Cs4AuCuAs2 [C2/m], +1.5% uniaxial strain along [100] by r²SCAN → elastic strain energy 0.432 meV/atom, σ_uniaxial (tensile > 0) 0.254 GPa
tetragonal platinum(II) sulfide (PtS) [#131], -4.5% biaxial strain in the (100) plane, other dimensions held by r²SCAN → elastic strain energy 107.5 meV/atom, mean in-plane stress (negative in compression) -22.82 GPa
trigonal InGa₂Al₃As₆ [#156], +1.5% biaxial strain in the (0001) plane by PBEsol+D3(BJ) → elastic strain energy 5.017 meV/atom, mean in-plane stress (negative in compression) 2.292 GPa
tetragonal Ca₄AsSeSCl [#119], +1% uniaxial strain along [100], other dimensions held by r²SCAN → elastic strain energy 0.880 meV/atom, σ_uniaxial (tensile > 0) 1.096 GPa
anti-CdI2-type dititanium oxide [#164], +4.5% shear strain between [11-20] and [1-100] by PET-OMat-S (machine-learned potential) → elastic strain energy 8.325 meV/atom, shear stress τ 5.049 GPa
chalcopyrite copper aluminum disulfide, +3% biaxial strain in the (110) plane, other dimensions held by PET-OMAD-S (machine-learned potential) → elastic strain energy 19.28 meV/atom, mean in-plane stress (negative in compression) 5.334 GPa
cubic aluminum arsenide, -1.5% uniaxial strain along [110] by r²SCAN → elastic strain energy 1.945 meV/atom, σ_uniaxial (tensile > 0) -1.830 GPa
rhombohedral gallium(II) sulfide (GaS) [#166], +2.25% shear strain between [11-20] and [0001] by LDA → elastic strain energy 0.408 meV/atom, shear stress τ 0.268 GPa
orthorhombic Ga₃AlAsSb₃ [#25], -2.4% biaxial strain in the (100) plane by PBEsol → elastic strain energy 11.83 meV/atom, mean in-plane stress (negative in compression) -2.974 GPa
trigonal Sc₂AlN₃ [#164], -1% biaxial strain in the (0001) plane by MACE-MPA-0 (machine-learned potential) → elastic strain energy 3.492 meV/atom, mean in-plane stress (negative in compression) -5.414 GPa
rhombohedral ZnGaAsS [#160], +1.5% biaxial strain in the (0001) plane by r²SCAN → elastic strain energy 4.572 meV/atom, mean in-plane stress (negative in compression) 2.375 GPa
tetragonal ditungsten boride (W₂B) [#140], -0.75% biaxial strain in the (110) plane by PET-OMAD-S (machine-learned potential) → elastic strain energy 2.570 meV/atom, mean in-plane stress (negative in compression) -4.505 GPa
trigonal Sn₄TiS₄Se₆ [#156], +2.25% biaxial strain in the (0001) plane, other dimensions held by LDA → elastic strain energy 10.67 meV/atom, mean in-plane stress (negative in compression) 3.153 GPa
tetragonal B₅N₄P [#82], +0.8% uniaxial strain along [001] by r²SCAN → elastic strain energy 0.747 meV/atom, σ_uniaxial (tensile > 0) 4.709 GPa
gamma-magnesium orthogermanate, +1.2% uniaxial strain along [001] by r²SCAN → elastic strain energy 0.852 meV/atom, σ_uniaxial (tensile > 0) 2.737 GPa
rhombohedral CdZn₂In₂O₆ [#160], +3% biaxial strain in the (11-20) plane, other dimensions held by HSE06 (remark: doubtful: two programs disagree under PBEsol) → elastic strain energy 21.82 meV/atom